{"formula": "TiV₂Mn", "sg": "Immm", "xc": "PBEsol", "elastic Debye temperature [K]": 413.1}
{"formula": "Cd₄LaLi", "sg": "Pmma", "xc": "PET-OMAD-S (machine-learned potential)", "elastic Debye temperature [K]": 151.6}